DFT results

1. amorphous In2O3, In atom (bonded to 4 O and 1 H; to 5 O without the defect; 2.37 Å from the defect) at an O vacancy holding one H (charge +1; as H on metal; the missing O was bonded to 4 In; nearest metals In at 2.0 Å, In at 2.3 Å, In at 2.4 Å, In at 2.8 Å and In at 4.0 Å): DFT-r2SCAN (remark: not checked against measurements; a learned potential made the glass; without the cell's charged background, about 0.2 eV higher per unit of positive charge; with the core hole its sign may differ) initial-state In 1s binding-energy shift (relative to its element's mean in the defect-free film) 0.35 eV, initial-state In 1s binding-energy shift (relative to the same atom without the defect) 0.48 eV
2. amorphous InGaZnO_x (In/Ga/Zn molar ratio 3/1/1), In atom (bonded to 6 O; 3.45 Å from the defect) at an O vacancy (charge +2; the missing O was bonded to 1 In and 2 Ga; nearest metals Ga at 2.1 Å, Ga at 2.2 Å, In at 2.8 Å, In at 3.4 Å and In at 3.5 Å): DFT-r2SCAN (remark: not checked against measurements; a learned potential made the glass; without the cell's charged background, about 0.2 eV higher per unit of positive charge; with the core hole its sign may differ) initial-state In 1s binding-energy shift (relative to its element's mean in the defect-free film) -0.21 eV, initial-state In 1s binding-energy shift (relative to the same atom without the defect) 0.25 eV
3. amorphous InGaZnO_x (In/Ga/Zn molar ratio 4/1/1), In atom (bonded to 6 O; 3.43 Å from the defect) at interstitial H (charge -1; as H on metal; nearest metals In at 1.8 Å, In at 3.1 Å, In at 3.4 Å, In at 3.5 Å and In at 3.5 Å): DFT-r2SCAN (remark: not checked against measurements; a learned potential made the glass; usually not the lowest form at this charge; without the cell's charged background, about 0.2 eV higher per unit of positive charge; with the core hole its sign may differ) initial-state In 1s binding-energy shift (relative to its element's mean in the defect-free film) -0.11 eV, initial-state In 1s binding-energy shift (relative to the same atom without the defect) 0.02 eV
4. amorphous In-Ga-Zn oxide (In:Ga:Zn = 1:4:1), In atom (bonded to 5 O; 2.41 Å from the defect) at interstitial H (charge -1; as a hydroxyl; nearest metals Ga at 2.4 Å, In at 2.4 Å, Ga at 2.5 Å, Zn at 2.6 Å and Ga at 2.7 Å): DFT-r2SCAN (remark: not checked against measurements; a learned potential made the glass; metals trap two of the electrons, and in HSE06 such forms are almost never as stable as charge +1; without the cell's charged background, about 0.2 eV higher per unit of positive charge; with the core hole its sign may differ) initial-state In 1s binding-energy shift (relative to its element's mean in the defect-free film) -0.28 eV, initial-state In 1s binding-energy shift (relative to the same atom without the defect) 0.07 eV
5. a-InGaO (In:Ga = 3:1), In atom (with a share of the trapped electrons; neighbours O at 2.09, 2.15 and 2.32 Å; nearest metal In at 2.85 Å; 3.81 Å from the defect) at interstitial H (charge -1; as a hydroxyl; nearest metals In at 2.5 Å, In at 2.5 Å, In at 2.6 Å, In at 2.8 Å and In at 3.2 Å): DFT-r2SCAN (remark: not checked against measurements; a learned potential made the glass; metals trap two of the electrons, and in HSE06 such forms are almost never as stable as charge +1; includes a lasting rearrangement of the glass; without the cell's charged background, about 0.2 eV higher per unit of positive charge; with the core hole its sign may differ) initial-state In 1s binding-energy shift (relative to its element's mean in the defect-free film) 0.48 eV, initial-state In 1s binding-energy shift (relative to the same atom without the defect) 0.08 eV
6. amorphous InGaZnO_x (In/Ga/Zn molar ratio 5/1/6), In atom (bonded to 6 O; 3.93 Å from the defect) at an O vacancy holding one H (charge -1; as H on metal; the missing O was bonded to 2 In and 2 Zn; nearest metals Zn at 2.0 Å, In at 2.0 Å, Zn at 2.2 Å, In at 2.4 Å and Zn at 3.1 Å): DFT-r2SCAN (remark: not checked against measurements; a learned potential made the glass; it may ionize in a larger cell; metals trap two of the electrons, and in HSE06 such forms are almost never as stable as charge +1; without the cell's charged background, about 0.2 eV higher per unit of positive charge; with the core hole its sign may differ) initial-state In 1s binding-energy shift (relative to its element's mean in the defect-free film) -0.55 eV, initial-state In 1s binding-energy shift (relative to the same atom without the defect) 0.01 eV
7. a-InGaO (In:Ga = 2:1), In atom (with a share of the trapped electrons; neighbours O at 2.09, 2.13, 2.24 and 2.31 Å; nearest metal Ga at 2.95 Å; 2.21 Å from the defect) at an O vacancy holding one H (charge -1; as H on metal; the missing O was bonded to 4 In; nearest metals In at 2.1 Å, In at 2.2 Å, In at 2.3 Å, In at 2.4 Å and Ga at 2.7 Å): DFT-r2SCAN (remark: not checked against measurements; a learned potential made the glass; it may ionize in a larger cell; metals trap two of the electrons, and in HSE06 such forms are almost never as stable as charge +1; without the cell's charged background, about 0.2 eV higher per unit of positive charge; with the core hole its sign may differ) initial-state In 1s binding-energy shift (relative to its element's mean in the defect-free film) 0.01 eV, initial-state In 1s binding-energy shift (relative to the same atom without the defect) -0.01 eV
8. a-InZnO (In:Zn = 2:1), In atom (bonded to 6 O; to 5 O without the defect; 2.96 Å from the defect) at an O vacancy holding two H (charge +2; as one H on metal and a hydroxyl; the missing O was bonded to 2 In and 2 Zn; nearest metals Zn at 2.2 Å, In at 2.2 Å, Zn at 2.3 Å, In at 2.6 Å and In at 2.9 Å): DFT-r2SCAN (remark: not checked against measurements; a learned potential made the glass; includes a lasting rearrangement of the glass; without the cell's charged background, about 0.2 eV higher per unit of positive charge; with the core hole its sign may differ) initial-state In 1s binding-energy shift (relative to its element's mean in the defect-free film) 0.38 eV, initial-state In 1s binding-energy shift (relative to the same atom without the defect) 0.11 eV
9. amorphous InGaZnO_x (In/Ga/Zn molar ratio 2/1/1), In atom (bonded to 5 O; 3.70 Å from the defect) at an O vacancy (charge +2; the missing O was bonded to 1 In and 2 Ga; nearest metals Ga at 1.7 Å, Ga at 2.2 Å, In at 2.3 Å, Zn at 3.1 Å and In at 3.3 Å): DFT-r2SCAN (remark: not checked against measurements; a learned potential made the glass; includes a lasting rearrangement of the glass; without the cell's charged background, about 0.2 eV higher per unit of positive charge; with the core hole its sign may differ) initial-state In 1s binding-energy shift (relative to its element's mean in the defect-free film) -0.14 eV, initial-state In 1s binding-energy shift (relative to the same atom without the defect) 0.00 eV
10. amorphous InGaZnO_x (In/Ga/Zn molar ratio 10/1/1), In atom (bonded to 5 O; 3.25 Å from the defect) at interstitial H (charge +1; as a hydroxyl; nearest metals In at 2.5 Å, In at 2.6 Å, In at 2.6 Å, In at 2.7 Å and In at 3.2 Å): DFT-r2SCAN (remark: not checked against measurements; a learned potential made the glass; without the cell's charged background, about 0.2 eV higher per unit of positive charge; with the core hole its sign may differ) initial-state In 1s binding-energy shift (relative to its element's mean in the defect-free film) 0.30 eV, initial-state In 1s binding-energy shift (relative to the same atom without the defect) 0.06 eV
11. amorphous In-Ga oxide (In:Ga = 1:1), In atom (with a share of the trapped electrons; neighbours O at 2.08, 2.16, 2.18 and 2.40 Å; nearest metal Ga at 2.95 Å; 1.98 Å from the defect) at an O vacancy (charge 0; the missing O was bonded to 2 In and 1 Ga; nearest metals Ga at 1.6 Å, In at 2.0 Å, In at 2.3 Å, In at 3.6 Å and In at 3.7 Å): DFT-r2SCAN (remark: not checked against measurements; a learned potential made the glass; with the core hole its sign may differ) initial-state In 1s binding-energy shift (relative to its element's mean in the defect-free film) 0.67 eV, initial-state In 1s binding-energy shift (relative to the same atom without the defect) 0.38 eV
12. amorphous InGaZnO_x (In/Ga/Zn molar ratio 1/3/6), In atom (with a share of the trapped electrons; neighbours O at 2.21, 2.24, 2.36 and 2.37 Å; nearest metal In at 3.07 Å; 2.1 Å from the defect) at an O vacancy holding one H (charge -1; as H on metal; the missing O was bonded to 3 In and 1 Zn; nearest metals In at 2.1 Å, Zn at 2.3 Å, In at 2.4 Å, In at 2.4 Å and In at 3.1 Å): DFT-r2SCAN (remark: not checked against measurements; a learned potential made the glass; it may ionize in a larger cell; metals trap two of the electrons, and in HSE06 such forms are almost never as stable as charge +1; without the cell's charged background, about 0.2 eV higher per unit of positive charge; with the core hole its sign may differ) initial-state In 1s binding-energy shift (relative to its element's mean in the defect-free film) 0.08 eV, initial-state In 1s binding-energy shift (relative to the same atom without the defect) -0.20 eV
13. amorphous InGaZnO_x (In/Ga/Zn molar ratio 1/1/4), In atom (bonded to 6 O; 3.56 Å from the defect) at an O vacancy with one H 3.6 Å away (charge -1; as H on metal; the missing O was bonded to 2 In and 2 Zn; the metals nearest to the vacant site are In at 1.8 Å, In at 2.1 Å, Zn at 2.3 Å, Zn at 2.4 Å and In at 3.5 Å): DFT-r2SCAN (remark: not checked against measurements; a learned potential made the glass; it may ionize in a larger cell; metals trap two of the electrons, and in HSE06 such forms are almost never as stable as charge +1; without the cell's charged background, about 0.2 eV higher per unit of positive charge; with the core hole its sign may differ) initial-state In 1s binding-energy shift (relative to its element's mean in the defect-free film) -0.28 eV, initial-state In 1s binding-energy shift (relative to the same atom without the defect) -0.34 eV
14. amorphous InGaZnO_x (In/Ga/Zn molar ratio 2/1/2), In atom (with a share of the trapped electrons; neighbours O at 2.15, 2.18, 2.26, 2.28 and 2.41 Å; nearest metal In at 2.98 Å; 2.29 Å from the defect) at an O vacancy holding one H (charge -1; as H on metal; the missing O was bonded to 3 In and 1 Zn; nearest metals In at 1.8 Å, In at 2.2 Å, Zn at 2.2 Å, In at 2.3 Å and Zn at 3.7 Å): DFT-r2SCAN (remark: not checked against measurements; a learned potential made the glass; it may ionize in a larger cell; metals trap two of the electrons, and in HSE06 such forms are almost never as stable as charge +1; without the cell's charged background, about 0.2 eV higher per unit of positive charge; with the core hole its sign may differ) initial-state In 1s binding-energy shift (relative to its element's mean in the defect-free film) 0.40 eV, initial-state In 1s binding-energy shift (relative to the same atom without the defect) 0.12 eV
15. amorphous In-Zn oxide (In:Zn = 1:2), In atom (bonded to 6 O; 3.88 Å from the defect) at an O vacancy holding one H (charge -1; as H on metal; the missing O was bonded to 3 In and 2 Zn; nearest metals In at 1.8 Å, Zn at 2.1 Å, In at 2.3 Å, In at 2.8 Å and Zn at 2.9 Å): DFT-r2SCAN (remark: not checked against measurements; a learned potential made the glass; it may ionize in a larger cell; metals trap two of the electrons, and in HSE06 such forms are almost never as stable as charge +1; without the cell's charged background, about 0.2 eV higher per unit of positive charge; with the core hole its sign may differ) initial-state In 1s binding-energy shift (relative to its element's mean in the defect-free film) 0.01 eV, initial-state In 1s binding-energy shift (relative to the same atom without the defect) 0.07 eV
16. a-InGaO (In:Ga = 1:5), In atom (bonded to 5 O; 3.94 Å from the defect) at an O vacancy holding two H (charge 0; as two H on metals; the missing O was bonded to 3 Ga; nearest metals Ga at 1.9 Å, Ga at 2.0 Å, Ga at 2.1 Å, Ga at 3.7 Å and Ga at 3.9 Å): DFT-r2SCAN (remark: not checked against measurements; a learned potential made the glass; with the core hole its sign may differ) initial-state In 1s binding-energy shift (relative to its element's mean in the defect-free film) -0.04 eV, initial-state In 1s binding-energy shift (relative to the same atom without the defect) 0.08 eV
17. a-InZnO (In:Zn = 5:1), In atom (bonded to 6 O; 3.70 Å from the defect) at interstitial H (charge -1; as H on metal; nearest metals In at 1.8 Å, In at 2.1 Å, In at 2.8 Å, In at 3.1 Å and In at 3.2 Å): DFT-r2SCAN (remark: not checked against measurements; a learned potential made the glass; usually not the lowest form at this charge; without the cell's charged background, about 0.2 eV higher per unit of positive charge; with the core hole its sign may differ) initial-state In 1s binding-energy shift (relative to its element's mean in the defect-free film) -0.63 eV, initial-state In 1s binding-energy shift (relative to the same atom without the defect) -0.08 eV
18. amorphous InGaZnO_x (In/Ga/Zn molar ratio 2/3/1), In atom (bonded to 5 O; to 4 O without the defect; 2.84 Å from the defect) at interstitial H (charge +1; as a hydroxyl; nearest metals Ga at 2.5 Å, In at 2.6 Å, In at 2.8 Å, In at 2.8 Å and In at 3.1 Å): DFT-r2SCAN (remark: not checked against measurements; a learned potential made the glass; without the cell's charged background, about 0.2 eV higher per unit of positive charge; with the core hole its sign may differ) initial-state In 1s binding-energy shift (relative to its element's mean in the defect-free film) -0.11 eV, initial-state In 1s binding-energy shift (relative to the same atom without the defect) -0.20 eV
19. amorphous InGaZnO_x (In/Ga/Zn molar ratio 1/2/1), In atom (bonded to 5 O; 3.58 Å from the defect) at an O vacancy (charge 0; the missing O was bonded to 1 In and 2 Ga; nearest metals Ga at 1.5 Å, Ga at 1.6 Å, In at 2.3 Å, Zn at 2.9 Å and Zn at 2.9 Å): DFT-r2SCAN (remark: not checked against measurements; a learned potential made the glass; with the core hole its sign may differ) initial-state In 1s binding-energy shift (relative to its element's mean in the defect-free film) -0.12 eV, initial-state In 1s binding-energy shift (relative to the same atom without the defect) -0.08 eV
20. amorphous In-Ga-Zn oxide (In:Ga:Zn = 2:1:3), In atom (neighbours O at 2.08, 2.09, 2.11, 2.19 and 2.21 Å; nearest metal Zn at 2.94 Å), defect-free, quenched sample 7: DFT-r2SCAN (remark: not checked against measurements; a learned potential made the glass) initial-state In 1s binding-energy shift (relative to its element's mean in the defect-free film) -0.32 eV
21. a-InGaO (In:Ga = 1:2), In atom (neighbours O at 2.03, 2.11, 2.13, 2.18 and 2.19 Å; nearest metal Ga at 3.18 Å; 2.44 Å from the defect) at an O vacancy (charge +2; the missing O was bonded to 2 In and 2 Ga; nearest metals Ga at 2.3 Å, In at 2.4 Å, Ga at 2.4 Å, In at 2.4 Å and Ga at 3.3 Å): DFT-r2SCAN (remark: not checked against measurements; a learned potential made the glass; without the cell's charged background, about 0.2 eV higher per unit of positive charge; with the core hole its sign may differ) initial-state In 1s binding-energy shift (relative to its element's mean in the defect-free film) 0.12 eV, initial-state In 1s binding-energy shift (relative to the same atom without the defect) 0.45 eV
22. a-InZnO (In:Zn = 1:1), In atom (neighbours O at 1.99, 2.03, 2.10 and 2.12 Å; nearest metal Zn at 2.88 Å; 2.44 Å from the defect) at an O vacancy (charge +2; the missing O was bonded to 2 In and 2 Zn; nearest metals In at 2.4 Å, In at 2.7 Å, Zn at 2.7 Å, Zn at 2.7 Å and Zn at 2.7 Å): DFT-r2SCAN (remark: not checked against measurements; a learned potential made the glass; without the cell's charged background, about 0.2 eV higher per unit of positive charge; with the core hole its sign may differ) initial-state In 1s binding-energy shift (relative to its element's mean in the defect-free film) 0.57 eV, initial-state In 1s binding-energy shift (relative to the same atom without the defect) 0.49 eV
23. amorphous InGaZnO_x (In/Ga/Zn molar ratio 3/2/1), In atom (bonded to 5 O; to 6 O without the defect; 2.89 Å from the defect) at interstitial H (charge -1; as a hydroxyl; nearest metals Ga at 2.5 Å, Ga at 2.6 Å, Ga at 2.6 Å, In at 2.8 Å and In at 2.8 Å): DFT-r2SCAN (remark: not checked against measurements; a learned potential made the glass; it may ionize in a larger cell; metals trap two of the electrons, and in HSE06 such forms are almost never as stable as charge +1; includes a lasting rearrangement of the glass; without the cell's charged background, about 0.2 eV higher per unit of positive charge; with the core hole its sign may differ) initial-state In 1s binding-energy shift (relative to its element's mean in the defect-free film) 0.44 eV, initial-state In 1s binding-energy shift (relative to the same atom without the defect) 0.06 eV
24. a-InZnO (In:Zn = 1:3), In atom (bonded to 6 O; 3.79 Å from the defect) at interstitial H (charge -1; as a hydroxyl; nearest metals In at 2.6 Å, Zn at 2.7 Å, In at 2.7 Å, Zn at 2.9 Å and Zn at 2.9 Å): DFT-r2SCAN (remark: not checked against measurements; a learned potential made the glass; it may ionize in a larger cell; metals trap two of the electrons, and in HSE06 such forms are almost never as stable as charge +1; includes a lasting rearrangement of the glass; without the cell's charged background, about 0.2 eV higher per unit of positive charge; with the core hole its sign may differ) initial-state In 1s binding-energy shift (relative to its element's mean in the defect-free film) -0.08 eV, initial-state In 1s binding-energy shift (relative to the same atom without the defect) -0.05 eV